Computed values

Calculations on an O vacancy near the interface of HfO2/SiO2 on Si(001) (model 2) (1.1 Å from the second SiO₂/HfO₂ interface, numbered 3, into amorphous HfO₂, 2 Hf + 1 Si bonded) with HSE06 (remark: one site in one model; one charge is only metastable; this method missed its lab check; includes rebonding) yield a vertical CTL (+1 → 0) referenced to the Si VBM of 1.33 eV, a lattice relaxation energy following the vertical +1 → 0 transition of 1.65 eV and an offset ΔQ of the potential energy minima in the configuration coordinate diagram, +1/0 of 18.2 amu^½ Å.